Simulation summary

We ran PBEsol on the (010) surface of HfZr2TiN2 in Amm2 (15.2 Å film) and found that its mean distance to the nearest neighbour is 2.158 Å, its distance between the film's outermost nuclei is 14.23 Å and its shortest distance between two atoms is 2.089 Å.
We ran r2SCAN on ZnRhSr<sub>2</sub>(11-20) in R3m, rhombohedral (t<sub>film</sub> = 4.3 Å) and found that its mean distance to the nearest neighbour is 2.666 Å, its distance between the film's outermost nuclei is 3.107 Å and its shortest distance between two atoms is 2.436 Å.
We ran r2SCAN on Al<sub>2</sub>CuTi<sub>3</sub>(001) in P2/m, monoclinic (t<sub>film</sub> = 6.8 Å) and found that its mean distance to the nearest neighbour is 2.701 Å, its distance between the film's outermost nuclei is 4.844 Å and its shortest distance between two atoms is 2.651 Å.
When the (110) surface of LaTa2Ru3 in P4/mmm (6.6 Å film) is calculated with r2SCAN, the mean distance to the nearest neighbour is 2.703 Å, the distance between the film's outermost nuclei is 5.620 Å and the shortest distance between two atoms is 2.541 Å.
We ran r2SCAN on Zn<sub>4</sub>RhIrSi<sub>2</sub>(11-20) in P-6m2, hexagonal (t<sub>film</sub> = 8.1 Å) and found that its mean distance to the nearest neighbour is 2.417 Å, its distance between the film's outermost nuclei is 6.144 Å and its shortest distance between two atoms is 2.234 Å.
When the (001) surface of IrPtGe2 in P21/m (12.4 Å film) is calculated with r2SCAN, the mean distance to the nearest neighbour is 2.476 Å, the distance between the film's outermost nuclei is 11.23 Å and the shortest distance between two atoms is 2.456 Å.
We ran r2SCAN on Sr<sub>2</sub>Sb<sub>2</sub>Te(101) in I4/mmm, tetragonal (t<sub>film</sub> = 12.5 Å) and found that its mean distance to the nearest neighbour is 3.157 Å, its distance between the film's outermost nuclei is 11.07 Å and its shortest distance between two atoms is 2.918 Å.
We ran r2SCAN on Pd<sub>2</sub>Se<sub>3</sub>(010) in Pbcn, orthorhombic (t<sub>film</sub> = 9.8 Å) and found that its mean distance to the nearest neighbour is 2.473 Å, its distance between the film's outermost nuclei is 9.209 Å and its shortest distance between two atoms is 2.415 Å.
When Pt<sub>5</sub>Ir<sub>4</sub>(110) in I4/mmm, tetragonal (t<sub>film</sub> = 11.7 Å) is calculated with r2SCAN, the mean distance to the nearest neighbour is 2.662 Å, the distance between the film's outermost nuclei is 9.769 Å and the shortest distance between two atoms is 2.595 Å.
When PbGaIO<sub>6</sub>(11-20) in P312, trigonal (t<sub>film</sub> = 5.2 Å) is calculated with HSE06, the mean distance to the nearest neighbour is 1.835 Å, the distance between the film's outermost nuclei is 4.311 Å and the shortest distance between two atoms is 1.752 Å.
When RhSr<sub>3</sub>N<sub>3</sub>(0001) in P6<sub>3</sub>/m, hexagonal (t<sub>film</sub> = 5.3 Å) is calculated with r2SCAN, the mean distance to the nearest neighbour is 2.175 Å, the distance between the film's outermost nuclei is 2.683 Å and the shortest distance between two atoms is 1.874 Å.
When Bi<sub>2</sub>AgS<sub>3</sub>Cl(010) in P2<sub>1</sub>/m, monoclinic (t<sub>film</sub> = 9.9 Å) is calculated with PBEsol, the mean distance to the nearest neighbour is 2.551 Å, the distance between the film's outermost nuclei is 8.874 Å and the shortest distance between two atoms is 2.378 Å.
When RuTi<sub>4</sub>(11-20) in R-3m, rhombohedral (t<sub>film</sub> = 6.6 Å) is calculated with r2SCAN, the mean distance to the nearest neighbour is 2.563 Å, the distance between the film's outermost nuclei is 4.645 Å and the shortest distance between two atoms is 2.521 Å.
When Bi<sub>2</sub>Ag<sub>2</sub>Ba(100) in P4/nmm, tetragonal (t<sub>film</sub> = 4.9 Å) is calculated with r2SCAN, the mean distance to the nearest neighbour is 2.924 Å, the distance between the film's outermost nuclei is 3.358 Å and the shortest distance between two atoms is 2.798 Å.
We ran PBEsol on the (110) surface of CoPt4Zn in P4/mmm (5.8 Å film) and found that its mean distance to the nearest neighbour is 2.588 Å, its distance between the film's outermost nuclei is 4.194 Å and its shortest distance between two atoms is 2.524 Å.
When Pd<sub>8</sub>W(110) in I4/mmm, tetragonal (t<sub>film</sub> = 5.8 Å) is calculated with r2SCAN, the mean distance to the nearest neighbour is 2.674 Å, the distance between the film's outermost nuclei is 3.809 Å and the shortest distance between two atoms is 2.667 Å.
When the (11-20) surface of Ir2RhCo3 in P3m1 (3.9 Å film) is calculated with PBEsol, the mean distance to the nearest neighbour is 2.387 Å, the distance between the film's outermost nuclei is 2.538 Å and the shortest distance between two atoms is 2.195 Å.
We ran r2SCAN on the (100) surface of MgNb2S4 in Pnnm (5.7 Å film) and found that its mean distance to the nearest neighbour is 2.434 Å, its distance between the film's outermost nuclei is 5.080 Å and its shortest distance between two atoms is 2.372 Å.
We ran r2SCAN on AgOF(010) in C2/m, monoclinic (t<sub>film</sub> = 7.2 Å) and found that its mean distance to the nearest neighbour is 1.883 Å, its distance between the film's outermost nuclei is 4.888 Å and its shortest distance between two atoms is 1.265 Å.
We ran r2SCAN+rVV10 on a sheet of MoTlOI4 in C2 (1 layer) (remark: not the ground state) and found that its mean distance to the nearest neighbour is 2.561 Å, its height between the outermost atoms is 3.884 Å, its lattice constant a is 4.008 Å and its lattice constant b is 8.174 Å.
When KBr<sub>3</sub>(001) in P-1, triclinic (t<sub>film</sub> = 7.0 Å) is calculated with PBEsol, the mean distance to the nearest neighbour is 2.726 Å, the distance between the film's outermost nuclei is 5.310 Å and the shortest distance between two atoms is 2.537 Å.
When the (100) surface of Fe3S in I-4 (8.9 Å film) is calculated with PBEsol, the mean distance to the nearest neighbour is 2.214 Å, the distance between the film's outermost nuclei is 8.783 Å and the shortest distance between two atoms is 2.137 Å.
When Ag<sub>2</sub>Pd(001) in Pnma, orthorhombic (t<sub>film</sub> = 4.5 Å) is calculated with r2SCAN, the mean distance to the nearest neighbour is 2.730 Å, the distance between the film's outermost nuclei is 2.719 Å and the shortest distance between two atoms is 2.694 Å.
When the (100) surface of CeRu2P2 in I4/mmm (4.0 Å film) is calculated with r2SCAN, the mean distance to the nearest neighbour is 2.405 Å, the distance between the film's outermost nuclei is 2.825 Å and the shortest distance between two atoms is 2.299 Å.